Computed values

At the r2SCAN level, the LiMgO(10$\bar{1}$0) surface [P$\bar{3}$m1, trigonal] shows a surface energy of 0.7 J/m².
At the r2SCAN+rVV10 level, a (101) slab of (As$_2$)(As$_4$S$_4$) [P$\bar{4}$m2, tetragonal] shows a surface energy of 0.1 J/m².
At the r2SCAN level, the Dy$_6$CdTiO$_{12}$(010) surface [Cm, monoclinic] shows a surface energy of 1.4 J/m².
At the r2SCAN level, the SrOs$_3$RhB$_4$(010) surface [P$\bar{1}$, triclinic] shows a surface energy of 2.0 J/m².
According to r2SCAN, the (130) surface of LaSiP3 [Pna21] has a surface energy of 0.8 J/m².
According to r2SCAN, the (021) surface of LuNiC2 [Cm] (no spin) has a surface energy of 1.6 J/m².
According to r2SCAN, the AcAlO$_3$(211) surface [Pm$\bar{3}$m, cubic] has a surface energy of 1.6 J/m².
According to r2SCAN, the Pb$_4$La$_4$Ti$_7$O$_{24}$(10$\bar{1}$0) surface [P$\bar{3}$, trigonal] has a surface energy of 1.1 J/m².
According to r2SCAN+rVV10, the TiOSe(130) surface [I4/m, tetragonal] has a surface energy of 0.5 J/m².
At the r2SCAN level, the W$_2$IrB$_6$(010) surface [Cmcm, orthorhombic] shows a surface energy of 2.9 J/m².
At the r2SCAN+rVV10 level, the NaGeNbO$_5$(010) surface [Cc, monoclinic] (remark: perhaps lowered by a distortion) shows a surface energy of 1.4 J/m².
At the r2SCAN level, the MgRhIn(11$\bar{2}$1) surface [P$\bar{6}$2m, hexagonal] shows a surface energy of 1.0 J/m².
At the r2SCAN level, the ordered Mg$_{0.25}$Zn$_{0.75}$Se(102) surface [I$\bar{4}$2m, tetragonal] shows a surface energy of 0.4 J/m².
According to r2SCAN+rVV10, the ordered Mg$_{0.25}$Cd$_{0.75}$Te(001) surface [Amm2, orthorhombic] has a surface energy of 0.5 J/m².
According to PBEsol, the (100) surface of TiPdSn [P-4m2] has a surface energy of 1.8 J/m².
At the r2SCAN+rVV10 level, the AcHgIn(10$\bar{1}$3) surface [P6$_3$mc, hexagonal] shows a surface energy of 1.1 J/m².
At the r2SCAN level, the WMo$_2$Re(111) surface [Fm$\bar{3}$m, cubic] shows a surface energy of 3.3 J/m².
At the r2SCAN level, the ZnGaON(10$\bar{1}$0) surface [P3m1, trigonal] (remark: may be polar) shows a surface energy of 1.8 J/m².
At the r2SCAN level, the HfZrRuPtSb$_2$(021) surface [Pmm2, orthorhombic] (remark: may be polar) shows a surface energy of 1.8 J/m².
According to r2SCAN, the PON(101) surface [Cc, monoclinic] has a surface energy of 1.2 J/m².
At the r2SCAN level, the (10-12) surface of Sc4AlO3 [P63/mmc] shows a surface energy of 1.3 J/m².
At the r2SCAN level, the ZrMoN$_2$(212) surface [Pnma, orthorhombic] shows a surface energy of 2.2 J/m².
According to r2SCAN+rVV10, the NOF$_3$(10$\bar{1}$1) surface [R3m, rhombohedral] has a surface energy of 0.1 J/m².
At the r2SCAN level, the (111) surface of La2MgO4 [Pbcm] shows a surface energy of 1.0 J/m².
According to r2SCAN+rVV10, the (011) surface of Ba3MgTe2S3 [Imm2] has a surface energy of 0.5 J/m².
At the r2SCAN+rVV10 level, the Pt$_4$Ge$_3$Sb$_2$Te$_3$(001) surface [P$\bar{1}$, triclinic] shows a surface energy of 0.8 J/m².
According to r2SCAN, the CaScAsF$_2$(0001) surface [P3m1, trigonal] (remark: may be polar) has a surface energy of 0.6 J/m².
According to r2SCAN, the (221) surface of Li3Mn3Sn2 [Pn-3m] has a surface energy of 0.9 J/m².
According to r2SCAN, the (201) surface of Li4Mg4Pt2Au2In3Al [Cmm2] has a surface energy of 0.9 J/m².
According to r2SCAN, the Sc$_2$MoB$_5$(111) surface [Cmcm, orthorhombic] has a surface energy of 2.7 J/m².
At the r2SCAN level, the GaP(010) surface [Cm, monoclinic] shows a surface energy of 0.8 J/m². Experiment gives GaP (F-43m) a surface energy of 1.5 J/m² (single crystal, (110) face, indentation bend fracture).
At the r2SCAN level, the (100) surface of MgGa2O4 [Pnma] shows a surface energy of 1.2 J/m².